DFT results

We ran hybrid DFT (HSE06) on a sodium atom occupying a carbon lattice site in 4H-SiC (P63mc) (4H, Na on the C(h) site, relaxed off-center into an interstitial–vacancy-like configuration, q = +2, 1 unpaired electron) (remark: from a small supercell, whose images affect the defect strongly; rough, as a distortion around the defect is nearly unstable) and found that its stretching force constant between Na and Si (the nearest Si among the neighbors of Na and of its starting site) is 8.8 eV/Å², its stretching force constant between Na and C (the 2 nearest C among the neighbors of Na and of its starting site) is 2.0 eV/Å², its stretching force constant between Na and Si (the 2nd to 3rd nearest Si among the neighbors of Na and of its starting site) is 7.0 eV/Å², its stretching force constant between Na and C (the 3rd to 4th nearest C among the neighbors of Na and of its starting site) is 1.6 eV/Å² and its stretching force constant between Na and Si (the 4th nearest Si among the neighbors of Na and of its starting site) is 1.3 eV/Å².